With DFT-PBEsol, we obtain for the point defect Se_O in rutile tin dioxide (P42/mnm, #136) (neutral, Se relaxed off the site) a minimum principal value of the onsite force-constant tensor Φ_ii of the selenium atom of 7.6 eV/Å², a Se self-force constant in the principal direction of intermediate stiffness of 15.0 eV/Å² and a Se self-force constant along the stiffest principal axis of 28.5 eV/Å².